First-principles data

Calculations on calcium nickel cobalt oxide (Ca$_{2}$NiCoO$_{6}$) in I4/m, no. 87 with r2SCAN+U yield a mean Bader charge on calcium atoms of 1.62 e, a mean Bader charge on nickel atoms of 1.51 e, a mean Bader charge on cobalt atoms of 1.78 e and a mean Bader charge on oxygen atoms of -1.09 e.
Calculations on MnPt6Zn5 in Cmmm with r2SCAN yield a mean Bader charge on manganese atoms of 1.04 e, a mean Bader charge on platinum atoms of -0.72 e and a mean Bader charge on zinc atoms of 0.65 e.
With r2SCAN, we obtain for the Ti-Ta-Fe-Ir compound TiTaFeIr in F$\bar{4}$3m, no. 216 a mean Bader charge on titanium atoms of 1.46 e, a mean Bader charge on tantalum atoms of 1.15 e, a mean Bader charge on iron atoms of -0.43 e and a mean Bader charge on iridium atoms of -2.19 e.
With r2SCAN, we obtain for titanium molybdenum boride (TiMoB) in Cmcm, no. 63 a mean Bader charge on titanium atoms of 1.44 e, a mean Bader charge on molybdenum atoms of -0.31 e and a mean Bader charge on boron atoms of -1.12 e.
With r2SCAN, we obtain for La2ScMg in P4mm a mean Bader charge on lanthanum atoms of 0.19 e, a mean Bader charge on scandium atoms of 0.34 e and a mean Bader charge on magnesium atoms of -0.72 e.
With r2SCAN+rVV10, we obtain for C14H10FNO2 in P-1 a mean Bader charge on carbon atoms of 0.22 e, a mean Bader charge on hydrogen atoms of 0.12 e, a mean Bader charge on oxygen atoms of -1.16 e, a mean Bader charge on nitrogen atoms of -1.29 e and a mean Bader charge on fluorine atoms of -0.69 e.
With r2SCAN, we obtain for Sr6IrAu2 in Pnnm a mean Bader charge on strontium atoms of 1.08 e, a mean Bader charge on iridium atoms of -2.61 e and a mean Bader charge on gold atoms of -1.95 e.
With r2SCAN+rVV10, we obtain for HfK$_{2}$Br$_{5}$Cl in I4mm, no. 107 a mean Bader charge on potassium atoms of 0.89 e, a mean Bader charge on hafnium atoms of 2.35 e, a mean Bader charge on bromine atoms of -0.68 e and a mean Bader charge on chlorine atoms of -0.71 e.
With r2SCAN, we obtain for D023-Ga$_{3}$Zr a mean Bader charge on zirconium atoms of 1.27 e and a mean Bader charge on gallium atoms of -0.42 e.
Calculations on barium zinc chloride (BaZnCl$_{4}$) in Pnna, no. 52 with r2SCAN+rVV10 yield a mean Bader charge on barium atoms of 1.63 e, a mean Bader charge on zinc atoms of 1.18 e and a mean Bader charge on chlorine atoms of -0.70 e.
With r2SCAN+rVV10, we obtain for C$_{10}$H$_{5}$ClO$_{3}$ in P$\bar{1}$, no. 2 a mean Bader charge on carbon atoms of 0.31 e, a mean Bader charge on hydrogen atoms of 0.12 e, a mean Bader charge on oxygen atoms of -1.19 e and a mean Bader charge on chlorine atoms of -0.19 e.
With r2SCAN+rVV10, we obtain for BaGa2As2 in P21/c a mean Bader charge on barium atoms of 1.37 e, a mean Bader charge on gallium atoms of 0.43 e and a mean Bader charge on arsenic atoms of -1.11 e.
With r2SCAN, we obtain for the Mg-Cr-Pd compound MgCr$_{2}$Pd$_{9}$ in P4/mmm, no. 123 a mean Bader charge on magnesium atoms of 1.62 e, a mean Bader charge on chromium atoms of 1.03 e and a mean Bader charge on palladium atoms of -0.41 e.
Calculations on Fe2AuO in Ima2 with r2SCAN yield a mean Bader charge on iron atoms of 1.02 e, a mean Bader charge on gold atoms of -0.75 e and a mean Bader charge on oxygen atoms of -1.29 e.
With r2SCAN+U, we obtain for PbNiSe$_{2}$O$_{6}$ in Cmc2$_{1}$, no. 36 a mean Bader charge on lead atoms of 1.49 e, a mean Bader charge on nickel atoms of 1.39 e, a mean Bader charge on selenium atoms of 2.05 e and a mean Bader charge on oxygen atoms of -1.16 e.
Calculations on the Ca-Sc-Bi compound Ca$_{2}$Sc$_{3}$Bi$_{4}$ in P2$_{1}$/c, no. 14 with r2SCAN+rVV10 yield a mean Bader charge on calcium atoms of 1.37 e, a mean Bader charge on scandium atoms of 1.45 e and a mean Bader charge on bismuth atoms of -1.77 e.
With r2SCAN, we obtain for the La-Ag-Sn compound LaAgSn$_{2}$ in P4/nmm, no. 129 a mean Bader charge on lanthanum atoms of 1.42 e, a mean Bader charge on silver atoms of -0.47 e and a mean Bader charge on tin atoms of -0.47 e.
With r2SCAN+rVV10, we obtain for copper antimony disulphide in C2/c, no. 15 a mean Bader charge on copper atoms of 0.38 e, a mean Bader charge on antimony atoms of 1.22 e and a mean Bader charge on sulfur atoms of -0.80 e.
Calculations on Y2CoS in Cmcm with r2SCAN yield a mean Bader charge on yttrium atoms of 1.60 e, a mean Bader charge on cobalt atoms of -1.46 e and a mean Bader charge on sulfur atoms of -1.73 e.
Calculations on NH$_{4}$CaCl$_{3}$ in Pmc2$_{1}$, no. 26 with r2SCAN yield a mean Bader charge on calcium atoms of 1.60 e, a mean Bader charge on nitrogen atoms of -1.14 e, a mean Bader charge on hydrogen atoms of 0.49 e and a mean Bader charge on chlorine atoms of -0.81 e.
Calculations on PtCuAsS$_{2}$ in Cmc2$_{1}$, no. 36 with r2SCAN yield a mean Bader charge on copper atoms of 0.57 e, a mean Bader charge on platinum atoms of 0.05 e, a mean Bader charge on arsenic atoms of 0.54 e and a mean Bader charge on sulfur atoms of -0.58 e.
Calculations on Ca$_{2}$SbS in R$\bar{3}$m, no. 166 with r2SCAN+rVV10 yield a mean Bader charge on calcium atoms of 1.45 e, a mean Bader charge on antimony atoms of -1.36 e and a mean Bader charge on sulfur atoms of -1.54 e.
Calculations on gold tin telluride (AuSn$_{3}$Te$_{4}$) in R3m, no. 160 with r2SCAN+rVV10 yield a mean Bader charge on gold atoms of -0.23 e, a mean Bader charge on tin atoms of 0.68 e and a mean Bader charge on tellurium atoms of -0.45 e.
With r2SCAN, we obtain for the La-Au-Zn compound LaAu$_{2}$Zn$_{6}$ in P4/mmm, no. 123 a mean Bader charge on lanthanum atoms of 1.71 e, a mean Bader charge on gold atoms of -1.08 e and a mean Bader charge on zinc atoms of 0.08 e.
With r2SCAN, we obtain for lanthanum gallium germanide (La$_{2}$Ga$_{3}$Ge) in P$\bar{6}$m2, no. 187 a mean Bader charge on lanthanum atoms of 1.43 e, a mean Bader charge on gallium atoms of -0.62 e and a mean Bader charge on germanium atoms of -0.98 e.
Calculations on the Pt-Au compound Pt$_{2}$Au in P$\bar{3}$m1, no. 164 with r2SCAN yield a mean Bader charge on platinum atoms of -0.02 e and a mean Bader charge on gold atoms of 0.05 e.
Calculations on C$_{12}$H$_{8}$N$_{2}$O$_{6}$U in Cc, no. 9 with r2SCAN+rVV10 yield a mean Bader charge on nitrogen atoms of -1.34 e, a mean Bader charge on hydrogen atoms of 0.11 e, a mean Bader charge on uranium atoms of 3.07 e, a mean Bader charge on carbon atoms of 0.46 e and a mean Bader charge on oxygen atoms of -1.13 e.
With r2SCAN+rVV10, we obtain for cesium rubidium indium arsenide (Cs$_{2}$RbInAs$_{2}$) in Ibam, no. 72 a mean Bader charge on cesium atoms of 0.70 e, a mean Bader charge on rubidium atoms of 0.70 e, a mean Bader charge on indium atoms of 0.64 e and a mean Bader charge on arsenic atoms of -1.37 e.
With r2SCAN, we obtain for the Mn-Fe-Al compound MnFeAl$_{2}$ in Pmmm, no. 47 a mean Bader charge on manganese atoms of -0.54 e, a mean Bader charge on iron atoms of -1.54 e and a mean Bader charge on aluminum atoms of 1.04 e.
With r2SCAN, we obtain for nickel indium phosphide (Ni$_{7}$InP$_{2}$) in I4/mmm, no. 139 a mean Bader charge on nickel atoms of 0.03 e, a mean Bader charge on indium atoms of 0.52 e and a mean Bader charge on phosphorus atoms of -0.37 e.
Calculations on Au$_{4}$La$_{2}$Ge$_{3}$Sb in P$\bar{4}$m2, no. 115 with r2SCAN yield a mean Bader charge on lanthanum atoms of 1.66 e, a mean Bader charge on gold atoms of -0.88 e, a mean Bader charge on germanium atoms of 0.04 e and a mean Bader charge on antimony atoms of 0.08 e.
With r2SCAN, we obtain for monoclinic O$_{6}$RhSr$_{2}$Ti in C2/m a mean Bader charge on strontium atoms of 1.63 e, a mean Bader charge on rhodium atoms of 1.65 e, a mean Bader charge on titanium atoms of 2.30 e and a mean Bader charge on oxygen atoms of -1.20 e.